Calculated properties

According to HSE06, a complex of silicon-site carbon and silicon-site hafnium in beta-Si₃N₄ (charge state +1, total spin 1/2, approximate point group C1) has a total spin population on the C atoms of 0.00 electrons, a total spin population on the Hf atoms of -0.01 electrons, a total spin population on the N atoms of 0.98 electrons and a total spin population on the Si atoms of 0.02 electrons.
According to r2SCAN on HSE06 geometries, silicon-site gallium in 3C-SiC in F-43m (3C phase, net charge 0, total spin 1/2, approximate point group C3v) has a total spin population on the C atoms of 0.94 electrons, a total spin population on the Ga atoms of 0.03 electrons and a total spin population on the Si atoms of 0.04 electrons.
At the r2SCAN on HSE06 geometries level, an osmium substitutional in diamond (C) (-1 charge state, S = 1/2, near-C3v symmetry) shows a total spin population on the C atoms of 0.77 electrons and a total spin population on the Os atoms of 0.23 electrons.
At the HSE06 level, C on P's site next to P on In's site in zinc-blende InP in F-43m (charge 0, spin 1/2, about Cs symmetry) shows a total spin population on the C atoms of 0.05 electrons, a total spin population on the In atoms of 0.19 electrons and a total spin population on the P atoms of 0.75 electrons.